First-principles data

Crystal & Symmetry & System & Theory & Strain energy E_s [meV atom⁻¹] & Average of the two in-plane principal stresses (tension taken as positive) [GPa] \\
\hline
WMoO6 & Cmcm, #63 & -3% biaxial strain in the (001) plane & LDA & 41.11 & -17.17 \\
Cd2ZnTe3 & I-4m2 & -2% biaxial strain in the (001) plane & PBE & 4.101 & -0.951 \\